Compound  Space group  System  Theory  Result
ScGaN2  C2/m, monoclinic  -  r2SCAN+rVV10  cell volume per atom 10.4 Å3/atom
MgCd4Te5  R3m  -  HSE06  calculated Eg^dir 1.718 eV
TiMoC  -  (11-20) slab, roughly 8 Å in thickness, outermost Ti sites occupied by Hf  HSE06  work function 3.27 eV
(100) perovskite LuGaO3 surface  Pnma, orthorhombic  11.0 Å thin film  HSE06  valence band maximum below the vacuum level 7.25 eV
Ba3SiO5  I4/mcm, tetragonal  silicon-site platinum (PtSi), 1 of 4 replaced  r²SCAN  total spin magnetic moment of the cell 2 μ_B; maximum local spin moment 0.668 μ_B
(001) Sc3Se2S2 surface  C2/m, monoclinic  19.1 Å thin film  GGA-PBEsol  calculated VBM–CBM gap 0.00 eV
CaMgIn  P4/nmm, tetragonal  -  MACE-MPA-0 (machine-learned potential)  E_f -0.33 eV atom⁻¹
Ta2W5  R-3m, rhombohedral  tungsten-site molybdenum (MoW) (next to 4 Ta and 4 W), 1 of 20 replaced  HSE06  DOS near EF (about ±0.4 eV) 0.334 states/eV per atom